Simulation summary

Compound  Space group  Case  Theory  Remark  Result
KPb2  No. 194  r2SCAN lattice parameters and atomic positions  LAK + Boltzmann transport with a constant mean free path  the same calculation in r2SCAN missed its lab check  ordinary low-field Hall coefficient RH for B ∥ a at 295 K (negative for electrons) -2.12 ×10⁻¹⁰ m³/C; low-field ordinary RH (295 K, H ∥ c) 0.657 ×10⁻¹⁰ m³/C; ordinary ⟨RH⟩ (295 K, B → 0, orientation average) -1.19 ×10⁻¹⁰ m³/C
LaNi2Si  No. 166  -  PBEsol + Boltzmann transport with electron-phonon scattering  the same calculation in r2SCAN missed its lab check on Hall coefficients for a constant mean free path; so anisotropic that a polycrystal's value can lie far from the mean  ordinary low-field Hall coefficient RH for B ∥ a at 295 K (negative for electrons) 2.08 ×10⁻¹⁰ m³/C; low-field ordinary RH (295 K, H ∥ c) 2.47 ×10⁻¹⁰ m³/C; ordinary ⟨RH⟩ (295 K, B → 0, orientation average) 2.21 ×10⁻¹⁰ m³/C; phonon-limited Hall mobility at 295 K from direction-averaged transport coefficients 12 cm²/Vs
BaCu2Sb2  No. 129  r2SCAN lattice parameters and atomic positions  PBEsol + Boltzmann transport with a constant relaxation time  the same calculation in r2SCAN missed its lab check on Hall coefficients for a constant mean free path; so anisotropic that a polycrystal's value can lie far from the mean  ordinary low-field Hall coefficient RH for B ∥ a at 295 K (negative for electrons) 6.03 ×10⁻¹⁰ m³/C; low-field ordinary RH (295 K, H ∥ c) 1.64 ×10⁻¹⁰ m³/C; ordinary ⟨RH⟩ (295 K, B → 0, orientation average) 4.57 ×10⁻¹⁰ m³/C
rock-salt zirconium nitride  -  r2SCAN lattice parameters and atomic positions  r²SCAN + spin-orbit coupling + Boltzmann transport with a constant relaxation time  the same calculation in r2SCAN missed its lab check on Hall coefficients for a constant mean free path  normal Hall coefficient at 295 K (low field, negative for n-type conduction) -1.25 ×10⁻¹⁰ m³/C